monoclinic Mg2Ir3Zn6 (#12) was studied in r2SCAN meta-GGA, where its ⟨q_Bader⟩(Mg) equals 1.60 e, its ⟨q_Bader⟩(Ir) equals -1.42 e and its ⟨q_Bader⟩(Zn) equals 0.17 e.
Within r2SCAN meta-GGA, Ag2Au3In (Pmmn) is found to have a ⟨q_Bader⟩(Ag) of 0.06 e, a ⟨q_Bader⟩(Au) of -0.28 e and a ⟨q_Bader⟩(In) of 0.72 e.
Within r2SCAN meta-GGA, hexagonal lanthanum oxysulfide (#164) is found to have a ⟨q_Bader⟩(La) of 2.06 e, a ⟨q_Bader⟩(O) of -1.37 e and a ⟨q_Bader⟩(S) of -1.37 e.
Within r2SCAN+rVV10, tetragonal Ra3TiS5 (#140) is found to have a ⟨q_Bader⟩(Ra) of 1.53 e, a ⟨q_Bader⟩(Ti) of 1.77 e and a ⟨q_Bader⟩(S) of -1.27 e.
monoclinic La2RhGa (#11) was studied in r2SCAN meta-GGA, where its ⟨q_Bader⟩(La) equals 1.22 e, its ⟨q_Bader⟩(Rh) equals -1.52 e and its ⟨q_Bader⟩(Ga) equals -0.92 e.
tetragonal Ta4Nb5Ru (#123) was studied in r2SCAN meta-GGA, where its ⟨q_Bader⟩(Ta) equals -0.07 e, its ⟨q_Bader⟩(Nb) equals 0.30 e and its ⟨q_Bader⟩(Ru) equals -1.21 e.
Within r2SCAN meta-GGA, monoclinic Nb5In2 (#12) is found to have a ⟨q_Bader⟩(Nb) of 0.24 e and a ⟨q_Bader⟩(In) of -0.60 e.
Within r2SCAN meta-GGA, alpha-PbAlO(BO3) is found to have a ⟨q_Bader⟩(Pb) of 1.38 e, a ⟨q_Bader⟩(Al) of 2.59 e, a ⟨q_Bader⟩(B) of 2.41 e and a ⟨q_Bader⟩(O) of -1.59 e.